First-principles data

| Compound | Case | Theory | Shortest bond from adsorbate Rh to surface Rh [Å] | Shortest bond from adsorbate C to surface Rh [Å] | Shortest bond from adsorbate O to surface Rh [Å] | Longest C-C bond length within the adsorbate [Å] | Longest Rh-O bond length within the adsorbate [Å] | Longest C-O bond length within the adsorbate [Å] |
|---|---|---|---|---|---|---|---|---|
| Rh(CH3C(O)CHC(CH2)O)(acac)2 adsorbed on Rh(211) | acac: acetylacetonate | rev-vdW-DF2 | 2.72 | 2.12 | 2.04 | 1.51 | 2.10 | 1.32 |